Simulation summary

* heavily arsenic-doped 3C-SiC (F-43m, doping concentration 1.5×10²¹ cm⁻³, 3.12% Si-site substitution), periodic array of neutral dopants, at the undoped r2SCAN lattice, no spin-orbit coupling: LAK on r²SCAN geometries (remark: not checked against measurements) free-electron density normalized to the dopant density (n/N_dop) 1
* Sc,F-codoped polar orthorhombic Hf0.5Zr0.5O2 (Pca2₁) with Sc on 6.25% of cation sites and F on 3.12% of anion sites, stress-free, one quasi-random Hf15Zr15Sc2O62F2 cell: r²SCAN+rVV10 average QTAIM atomic charge of Sc 2.14 e, average QTAIM atomic charge of Hf 2.73 e, average QTAIM atomic charge of Zr 2.69 e, average QTAIM atomic charge of O -1.35 e, average QTAIM atomic charge of F -0.82 e
* H-loss channel forming ScH(NH2)⁻ in DEA to gaseous ScH2(NH2): r²SCAN-D4//ωB97X-D3(BJ) (remark: not checked against measurements) thermochemical threshold at 0 K 2.38 eV
* SiI3N(C(CH3)(NCH3))(CH3)* → SiI2N(C(CH3)(NCH3))(CH3)* + I* on the Ni-terminated δ-Ni2Si(100) surface (b < a < c): rev-vdW-DF2 (remark: not checked against measurements; a lower, chelated state may have been missed) ΔE_r (each adsorbed species calculated separately) -2.13 eV
* gas-phase reaction NH2CH2CH2NH2 → CH2CH2NH2 + NH2: r²SCAN-D4//PBE0-D3(BJ) (remark: not checked against measurements) ΔH_rxn at 298 K 327.5 kJ/mol
* underdense amorphous InGaZnO4 of density 4.75 g/cm³, In atom (neighbours O at 2.10, 2.10, 2.10, 2.21 and 2.35 Å; H at 2.28 Å; nearest metal Ga at 2.96 Å; 2.28 Å from the defect) at an O vacancy holding two H (charge +1; as two H on metals; the missing O was bonded to 2 In and 1 Ga; nearest metals Ga at 1.7 Å, In at 2.0 Å, In at 2.4 Å, Ga at 3.3 Å and Zn at 3.9 Å): r2SCAN (remark: a learned potential made the glass; the structure isn't a minimum in HSE06; this form is never the stable one in HSE06) atomic s spin population ρ_s in the PAW sphere -0.006 electrons, atomic p spin population (PAW sphere) -0.003 electrons, local d spin magnetization in the PAW sphere 0.003 electrons
* tetragonal hafnium dioxide, Fe_{Hf} center: HSE06 (remark: this charge state isn't settled) shortest Fe–O bond length, q = +2 1.64 Å, displacement of Fe from the lattice site in charge state +2 0.01 Å, shortest Fe–O bond length, q = +1 1.79 Å, displacement of Fe from the lattice site in charge state +1 0.36 Å, shortest Fe–O bond length, q = -1 1.94 Å, displacement of Fe from the lattice site in charge state -1 0.01 Å
* Ni at the coincidence interface of Cu(111) with Si-terminated 3C-SiC(111), substituting on the most compressed Cu site, one solute atom per 0.72 nm², matched at 13:9 surface cells, rotated by 13.9°, SiC strained by -1.4% and -1.4%: r2SCAN (remark: not checked against measurements; an idealized interface, with no sites tried inside the SiC) solute segregation energy, referenced to a substitutional site in bulk Cu (negative values favour segregation) -0.01 eV
* thermal ALD of RuSi on Ru/Si-terminated CsCl-type RuSi(110) from Ru(CO)5, then SiH3CH3, doses: 10 Pa for 2 s then 100 Pa for 10 s, with 5 s purges: a mean-field microkinetic model on rev-vdW-DF2 (worse than guessing on published processes) (remark: this model missed its lab check; growth from the precursor alone may be false; the model has no sink for the precursor's carbon, so any that stays limits growth; saturation is unsure, as dense layers rebuild the surface; unlimited, CVD-like growth from an endless supply of gas, off the film's composition, with solid C favoured; not yet steady) net growth per cycle (GPC) of Ru at 100 °C 0.84 atoms/nm², net growth per cycle (GPC) of Si at 100 °C 0.015 atoms/nm²
* SiH2Cl2 on hydroxylated monoclinic ZrO2(-111) with 4.5 bridging OH per nm², coverage 0.75 per nm², reacted: split into SiH2 (on O) and 2 × Cl (on Zr), 2 Si-Cl bonds opened: rev-vdW-DF2//r²SCAN+rVV10 (remark: not checked against measurements; other products may be lower) adsorption energy of the reacted state relative to the gas-phase molecule (negative if exothermic) -1.59 eV
* Rh(CH3)Cl2 adsorbed on Al/Rh-terminated RhAl(110): optB88-vdW//rev-vdW-DF2 (remark: the same calculation in rev-vdW-DF2 missed its lab check) E_f (vs. Rh(s), CH4(g), HCl(g), H2(g)) -0.95 eV
* the aqueous equilibrium [Cu(H2O)6]²⁺ + N2H4 ⇌ [Cu(N2H4)(H2O)5]²⁺ + H2O, ligand, in any protonation state: hydrazine: ωB97M-V/SMD//B3LYP-D4 with no outer waters (remark: this method missed its lab check; the method's mean absolute error on like measurements is 8.1 log units) base-10 logarithm of the binding constant K at 25 °C 8.0, standard free energy of reaction (ΔG°_r, 25 °C) -45.7 kJ/mol